DFT results

According to r²SCAN, FeNiSiP (space group #11) has an enthalpy of formation of -0.4 eV/atom.
At the HSE level, SnGeI4F4 (space group #65) shows a calculated band gap of 0.9 eV.
At the r2SCAN+rVV10 level, Co(NH2)2 (space group #72) shows a mass per unit volume of 2.51 g/cc, an energy above the convex hull of competing phases of 103 meV/atom and a cohesive energy per atom of 3.60 eV/atom.
According to HSE, CsKSnI6 (space group #82) has a calculated Eg (direct) of 1.33 eV.